Crystal	Space group	Theory	Cell volume per atom [Å^3/atom]
RhNiCu6	P4/mmm	DFT (PBEsol)	11.5